DFT results

GGA-PBEsol run on AgPS₃ [C2/m], point defect S_Ag×, 30-atom supercell finished: total spin moment per cell = 0.998 μB, largest local magnetic moment (spin contribution) = 0.185 μB
r2SCAN+D3(BJ) run on zirconia [P3̄m1], point defect N_O, doped with 8.33% nitrogen finished: total spin moment per cell = 1 μB, largest local magnetic moment (spin contribution) = 0.554 μB
rev-vdW-DF2 run on Hf₂TiS₆ [C2/m], point defect V_S× (next to 1 Hf and 2 Ti), 27-atom supercell (remark: doubtful: the moment doesn't fit the electron count, so bands are partly filled on this k-mesh) finished: total spin moment per cell = 1.572 μB, largest local magnetic moment (spin contribution) = 0.487 μB
revPBE+D3(BJ) run on Lu₃GaO₆ [R3̄], point defect V_Ga× (site 2 of 2), 40-atom supercell finished: total spin moment per cell = 3 μB, largest local magnetic moment (spin contribution) = 0.295 μB
revPBE run on antifluorite lithium selenide, point defect I_Se, 1-in-16 replacement (remark: doubtful) finished: total spin moment per cell = 0.003 μB, largest local magnetic moment (spin contribution) = 0.000 μB
r2SCAN meta-GGA run on NiHfO₃ [R3̄], point defect V_Ni×, 40-atom supercell finished: total spin moment per cell = 12 μB, largest local magnetic moment (spin contribution) = 1.660 μB
DFT-LDA run on silicon carbide [I4̄m2], point defect In_Si, 1-in-16 doping, with +0.5% equibiaxial strain parallel to (001) (remark: doubtful) finished: total spin moment per cell = 0.000 μB, largest local magnetic moment (spin contribution) = 0.000 μB
GGA-PBE run on ordered Mg₀.₅Zn₀.₅O [P3m1], point defect V_Zn× (site 2 of 2), 32-atom supercell finished: total spin moment per cell = 1.97 μB, largest local magnetic moment (spin contribution) = 0.352 μB
r2SCAN+rVV10 run on w-aluminum nitride, point defect Pb_Al, 1-in-18 doping, with -1.5% equibiaxial strain parallel to (0001) finished: total spin moment per cell = 1 μB, largest local magnetic moment (spin contribution) = 0.219 μB
rev-vdW-DF2 run on WMoS₂Te₂ [P6̄m2], point defect Hᵢ×, 24-atom supercell (remark: doubtful) finished: total spin moment per cell = 0.001 μB, largest local magnetic moment (spin contribution) = 0.000 μB
GGA-PBEsol run on thorium oxyselenide [P4/nmm], point defect V_Se×, 24-atom supercell (remark: doubtful: the moment doesn't fit the electron count, so bands are partly filled on this k-mesh) finished: total spin moment per cell = 0.815 μB, largest local magnetic moment (spin contribution) = 0.025 μB
GGA-PBE run on ordered Ge₀.₅Si₂.₅N₄ [R3̄m], point defect Nᵢ×, 28-atom supercell finished: total spin moment per cell = 1 μB, largest local magnetic moment (spin contribution) = 0.449 μB
HSE06+D3(BJ) run on InGaAlN₃ [P3m1], point defect Ge_N (next to 1 Ga and 3 In), 1-in-18 replacement (remark: doubtful) finished: total spin moment per cell = 0.005 μB, largest local magnetic moment (spin contribution) = 0.002 μB
r2SCAN+rVV10 run on In4TeSeS2 [P3m1], Bi substituting for Se, 1 in 4 (remark: doubtful) finished: total spin moment per cell = 0.323 μB, largest local magnetic moment (spin contribution) = 0.071 μB
GGA-PBEsol run on B1 sodium iodide, point defect Te_I, doped with 6.25% tellurium finished: total spin moment per cell = 0.996 μB, largest local magnetic moment (spin contribution) = 0.369 μB
GGA-PBEsol run on gallium selenide, point defect V_Ga× (site 1 of 3) in a sheet, 36-atom supercell (remark: doubtful) finished: total spin moment per cell = 0.500 μB, largest local magnetic moment (spin contribution) = 0.084 μB
r2SCAN meta-GGA run on Li₂KAgF₄ [I4̄], point defect Hg_K, 1-in-4 replacement finished: total spin moment per cell = 1 μB, largest local magnetic moment (spin contribution) = 0.314 μB
HSE06 hybrid DFT run on ordered In₀.₈Al₀.₂Sb [Cm], point defect V_In× (site 1 of 4), 30-atom supercell (remark: doubtful) finished: total spin moment per cell = 0.000 μB, largest local magnetic moment (spin contribution) = 0.001 μB
GGA-PBE run on W₂MoS₆, point defect Mo_S× (next to 2 Mo and 1 W) in a sheet, 27-atom supercell finished: total spin moment per cell = 2 μB, largest local magnetic moment (spin contribution) = 1.626 μB
GGA-PBE run on ZnAl₆SnN₈ [Pm], point defect V_N× (site 3 of 6), 32-atom supercell (remark: doubtful: the moment doesn't fit the electron count, so bands are partly filled on this k-mesh) finished: total spin moment per cell = 0.703 μB, largest local magnetic moment (spin contribution) = 0.072 μB
GGA-PBE run on zinc-blende gallium nitride [F4̄3m], point defect V_Ga×, 32-atom supercell finished: total spin moment per cell = 3 μB, largest local magnetic moment (spin contribution) = 0.463 μB
PW91 run on Mg₂TaMoO₆ [R3], point defect Mg_Ta×, 40-atom supercell (remark: not the ground state) finished: total spin moment per cell = 9 μB, largest local magnetic moment (spin contribution) = 2.266 μB
revPBE+D3 run on matlockite-type BaFCl, point defect S_Cl, 1-in-8 replacement finished: total spin moment per cell = 1 μB, largest local magnetic moment (spin contribution) = 0.785 μB
r2SCAN meta-GGA run on defect chalcopyrite CdGa2Se4 [I-4], neutral Cd vacancy, under +3% of biaxial strain in the (001) plane, 35-atom cell finished: total spin moment per cell = 2 μB, largest local magnetic moment (spin contribution) = 0.205 μB
GGA-PBE run on ordered Ga₀.₅Al₁.₅O₃ [R3], point defect Cd_Ga, 1-in-4 replacement finished: total spin moment per cell = 1 μB, largest local magnetic moment (spin contribution) = 0.101 μB
rSCAN run on Zr₄Co₄BiSb₃ [P4̄3m], point defect Coᵢ×, 24-atom supercell (remark: doubtful: the moment doesn't fit the electron count, so bands are partly filled on this k-mesh) finished: total spin moment per cell = 2.288 μB, largest local magnetic moment (spin contribution) = 1.596 μB
r2SCAN meta-GGA run on Ga₃SbAs₂ [P3m1], point defect V_Sb×, 24-atom supercell (remark: doubtful) finished: total spin moment per cell = 0.444 μB, largest local magnetic moment (spin contribution) = 0.058 μB
AM05 run on CoMgCr₄O₈ [F4̄3m], point defect N_O (next to 1 Co and 3 Cr), doped with 12.5% nitrogen (remark: not the ground state; doubtful: the moment doesn't fit the electron count, so bands are partly filled on this k-mesh) finished: total spin moment per cell = 13.74 μB, largest local magnetic moment (spin contribution) = 2.781 μB
GGA-PBEsol run on NaCdP [P63mc], neutral P interstitial, 24-atom cell (remark: doubtful: the moment doesn't fit the electron count, so bands are partly filled on this k-mesh) finished: total spin moment per cell = 0.687 μB, largest local magnetic moment (spin contribution) = 0.075 μB
r2SCAN+D3(BJ) run on ordered Ga₀.₆₂₅Al₀.₃₇₅Se [P3m1], point defect Si_Al (site 2 of 3), 1-in-12 replacement (remark: doubtful: the moment doesn't fit the electron count, so bands are partly filled on this k-mesh) finished: total spin moment per cell = 0.771 μB, largest local magnetic moment (spin contribution) = 0.104 μB
LAK run on MoWO6 [P4mm], V substituting for Mo, 1 in 4 (remark: doubtful) finished: total spin moment per cell = 0.111 μB, largest local magnetic moment (spin contribution) = 0.009 μB
GGA-PBE run on cadmium chloride, point defect In_Cd in a sheet, doped with 25% indium (remark: doubtful: the moment doesn't fit the electron count, so bands are partly filled on this k-mesh) finished: total spin moment per cell = 0.875 μB, largest local magnetic moment (spin contribution) = 0.330 μB